Calculated properties

interface of In0.375Ga0.625As0.875Sb0.125 with In0.25Al0.75As0.5Sb0.5 grown on In0.25Al0.75As0.5Sb0.5(001)
functional: HSE06 + spin-orbit coupling
electron barrier from the first layer into the second: 1.05 eV
computed second layer's gap: 1.53 eV

interface of CdTe with HgxCd1−xTe (x = 0.125) grown on CdTe(001)
functional: HSE06 + spin-orbit coupling
electron barrier from the first layer into the second: -0.184 eV
hole barrier from the first layer into the second: -0.0697 eV
computed first layer's gap: 1.27 eV
computed second layer's gap: 1.01 eV

In0.375Ga0.625As0.125Sb0.875/AlSb on GaSb(001)
functional: HSE06 + spin-orbit coupling
electron barrier from the first layer into the second: 0.689 eV
hole barrier from the first layer into the second: 0.467 eV
computed first layer's gap: 0.300 eV
computed second layer's gap: 1.46 eV

interface of Ge1−xSnx (x = 0.0625) with Ge grown on Si0.25Ge0.75(001)
functional: HSE06 + spin-orbit coupling
electron barrier from the first layer into the second: 0.0569 eV
hole barrier from the first layer into the second: 0.126 eV
computed first layer's gap: 0.521 eV
computed second layer's gap: 0.704 eV

interface of InAs with GaSb grown on AlSb(001)
functional: HSE06 + spin-orbit coupling
electron barrier from the first layer into the second: 0.812 eV
hole barrier from the first layer into the second: -0.521 eV
computed first layer's gap: 0.175 eV
computed second layer's gap: 0.466 eV
measured: the interface of GaSb with InAs: valence band offset 0.51 eV (GaSb's edge is the higher, broken-gap lineup; from measured gap break plus InAs gap); the interface of InAs with GaSb: conduction band offset 0.88 eV (GaSb's edge is the higher, 300 K)

In0.125Ga0.875As/In0.125Al0.625Ga0.25As on In0.125Ga0.875As(001)
functional: HSE06 + spin-orbit coupling
electron barrier from the first layer into the second: 0.543 eV
hole barrier from the first layer into the second: 0.340 eV
computed first layer's gap: 1.05 eV
computed second layer's gap: 1.93 eV

interface of AgNbO3 with NaSbO3 grown on Ca0.5Pb0.5Zr0.5Ge0.5O3(001)
functional: a dielectric-dependent hybrid + spin-orbit coupling
remark: this method failed a lab check: barrier for electrons
electron barrier from the first layer into the second: -0.570 eV

interface of Si with Ge1−xSnx (x = 0.0625) grown on Si0.84Ge0.16(001)
functional: HSE06 + spin-orbit coupling
electron barrier from the first layer into the second: 0.452 eV
hole barrier from the first layer into the second: -1.12 eV
computed first layer's gap: 1.02 eV
computed second layer's gap: 0.359 eV

In0.75Al0.1875Ga0.0625As/Al0.875Ga0.125As0.0625Sb0.9375 on In0.875Al0.125As(001)
functional: HSE06 + spin-orbit coupling
electron barrier from the first layer into the second: 1.05 eV
hole barrier from the first layer into the second: -0.378 eV
computed first layer's gap: 0.651 eV
computed second layer's gap: 1.32 eV

interface of In0.0625Ga0.9375As0.6875P0.3125 with InxAl1−xP (x = 0.125) grown on GaAs(001)
functional: HSE06 + spin-orbit coupling
electron barrier from the first layer into the second: -0.262 eV
hole barrier from the first layer into the second: 0.737 eV
computed first layer's gap: 1.47 eV
computed second layer's gap: 1.95 eV

interface of CdSe with CdxMg1−xSe (x = 0.875) grown on ZnTe(001)
functional: HSE06 + spin-orbit coupling
electron barrier from the first layer into the second: 0.138 eV
hole barrier from the first layer into the second: 0.0954 eV
computed first layer's gap: 1.38 eV
computed second layer's gap: 1.62 eV

interface of In0.875Ga0.125As0.4375P0.5625 with AlAs grown on In0.25Ga0.75As(001)
functional: HSE06 + spin-orbit coupling
electron barrier from the first layer into the second: 0.506 eV
hole barrier from the first layer into the second: 0.375 eV
computed first layer's gap: 0.962 eV
computed second layer's gap: 1.84 eV